Computed values

formula & symmetry & system & theory & remark & result \\
\hline
beta-Ga2O3 & C2/m & Be on Ga's site next to a vacancy of O, on the Ga site with 6 O neighbours at a mean 2.00 Å and the O site with 3 Ga neighbours at a mean 1.87 Å, net spin 1 μB at charge 0 and 0 μB at charge -1, in a metastable form at charge 0 & DD-r²SCAN & one charge is never the lowest (negative U); the host also self-traps holes; such values missed their lab check & vertical emission energy if radiative (hole capture at charge -1) 1.78 eV; vertical photoionization energy (hole release from charge 0) 4.67 eV \\
c-Si & - & B_Si–Al_Si, net magnetization 1 μB (q = -1), 0 μB (q = -2) & DD-r²SCAN & the pair isn't bound at some charges; such values missed their lab check & vertical emission energy if radiative (electron capture at charge -1) 0.53 eV; vertical photoionization energy (hole release from charge -1) 0.62 eV \\
A-type La2O3 & - & N_O center, M_tot = 0 μ_B at q = +1, M_tot = 1 μ_B at q = 0, metastable state at q = 0 & HISS & one charge is never the lowest (negative U); the host also self-traps holes; such values missed their lab check & vertical emission energy if radiative (hole capture at charge 0) 3.71 eV \\
zincite (ZnO) & - & v_Zn–Cu_Zn, net magnetization 4 μB (q = +1), 3 μB (q = 0) & r²SCAN & the spin is unsure; one charge would lose its carrier to a band; such energies were too low in their lab check & vertical emission energy if radiative (electron capture at charge +1) 1.16 eV; vertical photoionization energy (hole release from charge +1) 0.10 eV \\
rutile TiO2 & P42/mnm & Au on Ti's site, net spin 0 μB at charge -1 and 1 μB at charge -2 & DD-r²SCAN & depends on the cell's size; the host also self-traps holes; a lower state was found; such values missed their lab check & vertical emission energy if radiative (hole capture at charge -2) 1.23 eV; vertical photoionization energy (hole release from charge -1) 3.25 eV \\
4H-SiC & - & v_Si–Ge_Si, both defect sites at hexagonal (h) Si positions, net magnetization 3 μB in charge state -1 and 2 μB in charge state -2, with charge state -2 in a metastable structure & HISS & the spin is unsure; the pair isn't bound at some charges; such values missed their lab check & vertical emission energy if radiative (electron capture at charge -1) 0.37 eV; vertical photoionization energy (electron release from charge -2) 1.24 eV; vertical emission energy if radiative (hole capture at charge -2) 2.44 eV; vertical photoionization energy (hole release from charge -1) 3.31 eV \\
zinc-blende SiGe & - & v_Ge–Ga_Si, alloy with ordered site occupancy, spin-only moment 0 μ_B at charge state +1, 1 μ_B at charge state 0 & HISS & the same atoms are lower as another defect; such values missed their lab check & vertical emission energy if radiative (electron capture at charge +1) 1.11 eV; vertical photoionization energy (electron release from charge 0) 1.35 eV; vertical photoionization energy (hole release from charge +1) 0.24 eV \\
m-HfO2 & - & v_O–Si_Hf, 3-fold Hf-coordinated O site, mean distance 2.08 Å, total magnetic moment 0 μB for q = +2 and 1 μB for q = +1 & DD-r²SCAN & one charge is never the lowest (negative U); such values missed their lab check & vertical emission energy if radiative (electron capture at charge +2) 0.52 eV; vertical photoionization energy (electron release from charge +1) 3.37 eV \\
α-quartz SiO2 & P3221 & Zr_Si–S_O, M_tot = 1 μ_B at q = +3, M_tot = 0 μ_B at q = +2, metastable state at q = +3 & DD-r²SCAN & it has rearranged away from the named sites; an unsure charge correction; such values missed their lab check & vertical emission energy if radiative (electron capture at charge +3) 7.66 eV; vertical photoionization energy (electron release from charge +2) 10.34 eV; vertical emission energy if radiative (hole capture at charge +2) 0.24 eV; vertical photoionization energy (hole release from charge +3) 2.92 eV \\
cubic C & Fd-3m & Au_C center, net magnetization 3 μB (q = 0), 2 μB (q = -1) & HSE & such energies were too low in their lab check & vertical emission energy if radiative (electron capture at charge 0) 1.68 eV; vertical photoionization energy (electron release from charge -1) 2.04 eV; vertical emission energy if radiative (hole capture at charge -1) 3.25 eV; vertical photoionization energy (hole release from charge 0) 3.61 eV \\
tetragonal ZrSiO4 & I41/amd & N_O center, M_tot = 0 μ_B at q = +5, M_tot = 1 μ_B at q = +4, metastable state at q = +4 & DD-r²SCAN & it has rearranged away from the named sites; the same atoms are lower as another defect; a lower electronic state was found; an unsure charge correction; such values missed their lab check & vertical emission energy if radiative (electron capture at charge +5) 4.50 eV; vertical photoionization energy (hole release from charge +5) 3.18 eV \\
ZrHfO4 & Pc & H_i–Ta_Hf, M_tot = 1 μ_B at q = +1, M_tot = 0 μ_B at q = 0, metastable state at q = +1 & r²SCAN & one charge is never the lowest (negative U); the host also self-traps holes; such energies were too low in their lab check & vertical emission energy if radiative (hole capture at charge 0) 0.11 eV \\
zinc-blende GaP & F-43m & Cl on P's site, net spin 1 μB at charge +1 and 0 μB at charge 0 & HISS & one charge is never the lowest (negative U); such values missed their lab check & vertical emission energy if radiative (electron capture at charge +1) 0.23 eV; vertical photoionization energy (electron release from charge 0) 2.34 eV; vertical emission energy if radiative (hole capture at charge 0) 0.20 eV; vertical photoionization energy (hole release from charge +1) 2.31 eV \\
zinc-blende BN & - & B_N center, net magnetization 0 μB (q = +4), 1 μB (q = +3) & HISS & one charge is never the lowest (negative U); an unsure charge correction; such values missed their lab check & vertical emission energy if radiative (electron capture at charge +4) 3.64 eV; vertical photoionization energy (hole release from charge +4) 3.01 eV \\
cubic Y2O3 & - & Ge_Y center, Y site with 6 O ligands, mean bond length 2.28 Å, net spin moment 0 μB when the charge is -1 and 1 μB when it is -2, metastable geometry at charge -1 & HISS & the host also self-traps holes; such values missed their lab check & vertical emission energy if radiative (hole capture at charge -2) 3.97 eV \\
diamond-cubic Ge & Fd-3m & Sn_Ge–S_Ge, net magnetization 0 μB (q = +2), 1 μB (q = +1) & DD-r²SCAN & such values missed their lab check & vertical emission energy if radiative (electron capture at charge +2) 0.44 eV; vertical photoionization energy (electron release from charge +1) 0.51 eV; vertical emission energy if radiative (hole capture at charge +1) 0.19 eV; vertical photoionization energy (hole release from charge +2) 0.26 eV \\
m-ZrO2 & - & Pt_Zr center, M_tot = 1 μ_B at q = -3, M_tot = 0 μ_B at q = -4, metastable state at q = -4 & HSE & one charge is never the lowest (negative U); it has rearranged away from the named sites; the host also self-traps holes; such energies were too low in their lab check & vertical emission energy if radiative (hole capture at charge -4) 3.09 eV \\
ZB GaAs & - & v_As–Sn_Ga, net magnetization 0 μB (q = +2), 1 μB (q = +1) & HISS & one charge is never the lowest (negative U); such values missed their lab check & vertical emission energy if radiative (electron capture at charge +2) 0.30 eV; vertical photoionization energy (electron release from charge +1) 1.16 eV; vertical emission energy if radiative (hole capture at charge +1) 0.56 eV; vertical photoionization energy (hole release from charge +2) 1.42 eV \\
wurtzite AlN & - & Ag_Al center, net magnetization 1 μB (q = -1), 0 μB (q = -2) & HSE & such energies were too low in their lab check & vertical emission energy if radiative (electron capture at charge -1) 2.48 eV; vertical photoionization energy (electron release from charge -2) 3.77 eV; vertical emission energy if radiative (hole capture at charge -2) 1.83 eV; vertical photoionization energy (hole release from charge -1) 3.12 eV \\
Si2N2O & Cmc21 & vanadium (V, which isn't a vacancy) on Si's site, net spin 1 μB at charge 0 and 2 μB at charge -1 & r²SCAN & such energies were too low in their lab check & vertical emission energy if radiative (electron capture at charge 0) 1.83 eV; vertical photoionization energy (electron release from charge -1) 3.56 eV; vertical emission energy if radiative (hole capture at charge -1) 2.07 eV; vertical photoionization energy (hole release from charge 0) 3.80 eV \\
zinc-blende ZnS & F-43m & P_S center, net magnetization 1 μB (q = +2), 0 μB (q = +1) & HISS & one charge is never the lowest (negative U); such values missed their lab check & vertical emission energy if radiative (electron capture at charge +2) 2.77 eV; vertical photoionization energy (hole release from charge +2) 1.16 eV \\
beta-Si3N4 & P63/m & v_N–O_N, 3-fold Si-coordinated N site (mean distance 1.73 Å) and 3-fold Si-coordinated N site (mean distance 1.74 Å), total magnetic moment 0 μB for q = +2 and 1 μB for q = +1, metastable configuration for q = +2 & DD-r²SCAN & one charge is never the lowest (negative U); the pair isn't bound at some charges; such values missed their lab check & vertical emission energy if radiative (electron capture at charge +2) 2.79 eV; vertical photoionization energy (electron release from charge +1) 6.16 eV; vertical emission energy if radiative (hole capture at charge +1) 0.79 eV; vertical photoionization energy (hole release from charge +2) 4.16 eV \\
rhombohedral AlLaO3 & R-3c & N_O center, net magnetization 1 μB (q = 0), 0 μB (q = -1) & DD-r²SCAN & such values missed their lab check & vertical emission energy if radiative (electron capture at charge 0) 2.60 eV; vertical photoionization energy (electron release from charge -1) 4.79 eV; vertical emission energy if radiative (hole capture at charge -1) 1.46 eV; vertical photoionization energy (hole release from charge 0) 3.64 eV \\
zinc-blende CdTe & F-43m & Ru_Cd center, M_tot = 3 μ_B at q = +1, M_tot = 4 μ_B at q = 0, metastable state at q = +1 & HSE & a lower electronic state was found; such energies were too low in their lab check & vertical emission energy if radiative (electron capture at charge +1) 1.06 eV; vertical photoionization energy (hole release from charge +1) 0.45 eV \\